DFT results

We ran HSE06 on r2SCAN geometries on an O atom (bonded to 1 In and 2 Ga at 1.82 to 2.29 Å) in InGaZnO₄ (amorphous, quench rate = 3 K/ps) (defect-free, quenched sample 8) (remark: such values missed their lab check; a learned potential made the glass) and found that its ¹⁷O quadrupolar coupling constant C_Q is 4.64 MHz.